First-principles data

gaseous LaPhCl2⁻, doublet, rearranged, anion of: dichloro(phenyl)lanthanum
functional: ωB97X-D3(BJ)
net atomic charge of lanthanum in the Hirshfeld scheme: 0.29 e
Hirshfeld partial charge on each chlorine atom: -0.42 e
Hirshfeld spin density on La: 0.94
Hirshfeld spin population on each Cl atom: 0.01